## cubic In2O3, vanadium-on-In substitution, charge 0, spin 1, on the In site with 6 O at a mean 2.19 Å, about C2 symmetry, nucleus: In with 6 O at 2.18 to 2.22 Å, 3.8 Å from the atom with the most spin, mean of 2 alike
HSE06 results
quadrupolar coupling constant CQ of ¹¹⁵In: 149 MHz
EFG asymmetry parameter η: 0.30
atomic spin population (Voronoi partitioning): 0.001 electrons
s-projected spin magnetization within the atom's PAW sphere: 0.001 electrons